Computed values

When Ru4 cluster adsorbed on monolayer MoTe₂ (lowest-energy structure found, unreacted with the surface) is calculated with HSE06+D3(BJ)//r²SCAN+rVV10 (remark: the same calculation in r2SCAN+rVV10 missed its lab check; rests on an intact structure that is metastable against reacting with the surface; the flat form isn't level), the binding energy per atom against free atoms (positive if bound) is 3.46 eV and the energy to split into adsorbed clusters of 2 and 2 atoms is 2.65 eV.

When Sb_5 adsorbed on TMS-functionalized α-cristobalite SiO₂(101) (2.4 O-TMS and 2.4 OH groups per nm²) (lowest-energy structure found, unreacted with the surface) is calculated with r²SCAN+rVV10 (remark: this method missed its lab check; an atom lies within the surface), the binding energy per atom against free atoms (positive if bound) is 2.25 eV and the energy to split into adsorbed clusters of 3 and 2 atoms is 2.40 eV.

When a 6-atom Sb cluster on monolayer 1T-PtSe2 (lowest form found, unreacted with the surface) is calculated with PBEsol (remark: the same calculation in r2SCAN+rVV10 missed its lab check; a cluster changed between flat and heaped in this method; the flat form isn't level), the binding energy per atom against free atoms (positive if bound) is 2.73 eV, the energy to split into adsorbed clusters of 4 and 2 atoms is 1.46 eV and the energy to split into adsorbed clusters of 3 and 3 atoms is 2.19 eV.

We ran PBEsol on Pt_6/θ-TaN(0001) with 1 ML NH occupying the next N sites (lowest-energy structure found, unreacted with the surface) (remark: the same calculation in r2SCAN+rVV10 missed its lab check; a larger cell may hold a lower, longer shape; rests on an intact structure that is metastable against reacting with the surface; the program warned about an electronic state; an idealized termination) and found that its binding energy per atom against free atoms (positive if bound) is 4.16 eV.

We ran HSE06+D3(BJ)//r²SCAN+rVV10 on Al2 cluster adsorbed on monolayer WS₂ (lowest-energy structure found, unreacted with the surface) (remark: the same calculation in r2SCAN+rVV10 missed its lab check) and found that its binding energy per atom against free atoms (positive if bound) is 1.59 eV.

When Sn6 cluster adsorbed on monolayer MoSe₂ (lowest-energy structure found, unreacted with the surface) is calculated with rev-vdW-DF2 (remark: the same calculation in r2SCAN+rVV10 missed its lab check; the program warned about an electronic state), the binding energy per atom against free atoms (positive if bound) is 2.77 eV.

We ran HSE06+D3(BJ)//r²SCAN+rVV10 on Co_4 on clean monoclinic WO₃(001) (lowest-energy structure found, unreacted with the surface) (remark: the same calculation in r2SCAN+rVV10 missed its lab check; an atom lies within the surface; the heaped form may be barely stable, or a saddle) and found that its binding energy per atom against free atoms (positive if bound) is 2.59 eV and its energy to split into adsorbed clusters of 2 and 2 atoms is -0.56 eV.

We ran rev-vdW-DF2 on the clean MgO(100) surface with an adsorbed Nb_6 cluster (lowest-energy structure found, unreacted with the surface) (remark: the same calculation in r2SCAN+rVV10 missed its lab check; the program warned about an electronic state) and found that its binding energy per atom against free atoms (positive if bound) is 5.02 eV.